First-principles data

According to r2SCAN, the (30-31) Rh3W surface in P63/mmc has a surface energy of 2.82 J/m2. According to r2SCAN, the (211) surface of Y2Ir in Fm-3m has a surface energy of 1.10 J/m2. According to r2SCAN, the (110) V7Nb3O20 surface in Cm has a surface energy of 0.87 J/m2. According to r2SCAN, the (10-17) PtNi5Mg3 surface in R-3m has a surface energy of 1.85 J/m2. According to r2SCAN, the (111) Ni3Hf2Si4 surface in Cmce (no spin) has a surface energy of 1.98 J/m2. According to r2SCAN, the (100) surface of NaBaTiTaO6 in F-43m has a surface energy of 1.04 J/m2. According to r2SCAN, the (0001) surface of Zr2CTe2 in P-3m1 has a surface energy of 0.04 J/m2. At the r2SCAN level, the (391) Cr2GeO6 surface in Cmmm shows a surface energy of 1.16 J/m2. According to r2SCAN, the (110) TiSi2O6 surface in Pbcn has a surface energy of 0.55 J/m2. According to r2SCAN, the (110) Sr4GeS2 surface in I41/amd (remark: may be polar) has a surface energy of 0.73 J/m2. At the r2SCAN level, the (110) RuSeS surface in P213 shows a surface energy of 1.42 J/m2. According to r2SCAN, the (100) Zn3Ni20B6 surface in Fm-3m (no spin) has a surface energy of 2.52 J/m2. According to r2SCAN, the (100) Pd6K2Si surface in Fm-3m has a surface energy of 0.82 J/m2. At the r2SCAN level, the (0001) surface of Zr9Ta7N24 in R3 shows a surface energy of 1.35 J/m2. At the r2SCAN level, the (20-1) surface of SnGe4O9 in C2 shows a surface energy of 1.09 J/m2. At the r2SCAN level, the (011) ScBiY2S6 surface in Ibca shows a surface energy of 0.61 J/m2. According to r2SCAN+rVV10, the (001) PtSr2O3 surface in Imm2 has a surface energy of 0.90 J/m2. At the r2SCAN+rVV10 level, the (203) surface of KW3Te3 in Pnma shows a surface energy of 0.31 J/m2. According to r2SCAN, the (11-20) Al3CoTi2 surface in P63/mmc has a surface energy of 1.93 J/m2. At the r2SCAN+rVV10 level, the (100) Nd3As4Se3 surface in Pm shows a surface energy of 0.52 J/m2. At the r2SCAN level, the (111) MoWC surface in Pca21 shows a surface energy of 2.80 J/m2. According to r2SCAN, the (20-21) Ru2Si surface in P-62m has a surface energy of 2.32 J/m2. At the r2SCAN level, the (210) A15 AuZr3 surface shows a surface energy of 1.91 J/m2. According to r2SCAN, the (203) Al2TaSc surface in P4/mmm has a surface energy of 1.76 J/m2. At the r2SCAN+rVV10 level, the (11-2) brannerite-type magnesium metavanadate surface in C2/m shows a surface energy of 1.10 J/m2. According to r2SCAN, the (10-10) Ti2P3 surface in P63/mmc has a surface energy of 1.02 J/m2. At the r2SCAN+rVV10 level, the (103) KAs surface in P212121 shows a surface energy of 0.36 J/m2. At the PBEsol level, the (0001) surface of Li24CuZn7P4 in P3m1 shows a surface energy of 0.63 J/m2. According to r2SCAN, the (20-21) Zn9Ir2Ru surface in P63/mmc has a surface energy of 1.28 J/m2. At the r2SCAN level, the (111) surface of Hf2TiAl in I4/mmm shows a surface energy of 2.02 J/m2. According to r2SCAN, the (121) ZrSr2GeO6 surface in I4/m has a surface energy of 1.40 J/m2. According to r2SCAN, the (150) Sn6PdY2 surface in Cmmm has a surface energy of 0.88 J/m2.